Simulation summary

Sn3C3Si2 (P3m1, #156)
functional: r2SCAN
average DOS within approximately ±0.2 eV of the Fermi level: 0.174 states/eV per atom

VCsCl6 (R-3, #148)
functional: r2SCAN
remark: doubtful
m_h* (harmonic average over directions): 2.525 m_e

Zn5MgSe4Te2 (P31m, #157)
functional: optB88-vdW
m_h* (harmonic average over directions): 0.281 m_e

RhPtScMg (F-43m, #216)
functional: r2SCAN+rVV10
volume per atom: 15.9 Å3/atom

cubic Hf3N4 (I-43d), +3% uniaxial strain along [110]
functional: PBEsol
remark: doubtful
relative permittivity ε_r (electronic contribution, averaged over directions): 11.61
mean long-wavelength refractive index: 3.408

SnCuScMg (F-43m, #216)
functional: SOGGA11
ρ × λ (directional average): 22.49 10⁻¹⁶ Ω m²
isotropic Poisson ratio (VRH): 0.335
speed of sound (longitudinal, polycrystalline): 4.266 km/s
polycrystalline transverse sound velocity: 2.123 km/s
Debye temperature from elastic constants: 258.8 K

Sn2TaNbO7 (Cm), +3% uniaxial strain along [001]
functional: PBEsol
volume per atom: 14.0 Å3/atom

FeZr3O (Pm-3m, #221), in the Zr3TiO lattice
functional: r2SCAN
average DOS within approximately ±0.2 eV of the Fermi level: 0.809 states/eV per atom
DOS spin polarization near E_F: -25.84 %
largest on-site spin moment: 3.188 μB

PdSn (P63/mmc)
functional: SOGGA
average DOS within approximately ±0.2 eV of the Fermi level: 0.453 states/eV per atom
mean Fermi speed: 8.291 10⁵ m/s

Al3Co5FeSi3 (Imm2, #44)
functional: PBEsol
K_0: 224 GPa

In3PtPd2 (P-3m1, #164)
functional: MS-B86bl
volume per atom: 17.5 Å3/atom

SrZnGaGe2 (I-4m2)
functional: PET-MAD-S 1.6 (machine-learned potential)
remark: doubtful: it relaxed to a cell whose proportions differ from the given one's by over 8%
lowest q = 0 optical phonon frequency ν_opt (minus sign if imaginary): 32.94 cm^-1

Ga5CoLa (P4/mmm, #123)
functional: r2SCAN
elastic tensor component C33: 166.5 GPa
elastic tensor component C44: 49.41 GPa
isotropic Poisson ratio (VRH): 0.234
speed of sound (longitudinal, polycrystalline): 4.751 km/s
polycrystalline transverse sound velocity: 2.801 km/s
Debye temperature from elastic constants: 349.6 K

Hf2TiS2Se4 (P3m1), -4.5% biaxial strain in the (0001) plane
functional: r2SCAN+D3(BJ)
lattice strain Δd/d_0 of the (0001) planes: 1.924 %

Al5NP4 (Imm2, #44)
functional: PET-MAD-S 1.6 (machine-learned potential)
ΔH_f: -0.77 eV per atom

iron disilicide (P4/mmm, #123)
functional: HSE06
average DOS within approximately ±0.2 eV of the Fermi level: 0.304 states/eV per atom
mean Fermi speed: 3.025 10⁵ m/s

Ni2MnGd2 (Immm, #71)
functional: MACE-MPA-0 (machine-learned potential)
remark: doubtful: it relaxed to a cell whose proportions differ from the given one's by over 8%
lowest q = 0 optical phonon frequency ν_opt (minus sign if imaginary): 86.54 cm^-1

dicobalt nitride (Pnnm, #58), +5.4% shear deformation between [001] and [100]
functional: PBEsol
average DOS within approximately ±0.2 eV of the Fermi level: 0.879 states/eV per atom
strain energy: 9.314 meV/atom
shear stress component: 6.242 GPa

SnAg4 (C2/m, #12)
functional: PET-MAD-S 1.6 (machine-learned potential)
remark: doubtful
modulus of rigidity (Hill average): 15.35 GPa
polycrystalline Young's modulus (Hill): 43.15 GPa
isotropic Poisson ratio (VRH): 0.406
speed of sound (longitudinal, polycrystalline): 3.146 km/s
polycrystalline transverse sound velocity: 1.253 km/s
Debye temperature from elastic constants: 159.3 K

Ga2SrB2N (I4/mmm, #139), under 5 GPa
functional: r2SCAN
volume per atom: 12.9 Å3/atom

NiPtSe4 (P2/m, #10), in the PtNiS4 lattice
functional: PBEsol+DMFT
largest persistent d-electron local moment in the paramagnet: 0.084 μB
highest instantaneous on-site magnetic moment of the d electrons: 0.961 μB
quasi-particle mass in units of the bare band mass: 1.080

ZnGeSe2 (R3m)
functional: r2SCAN+rVV10
calculated minimum direct band gap: 1.425 eV

Sr6Si2N (Fm-3m)
functional: r2SCAN
ΔH_f: -0.45 eV per atom

Al2AgCuSe2Te2 (P1, #1)
functional: SG4
volume per atom: 25.2 Å3/atom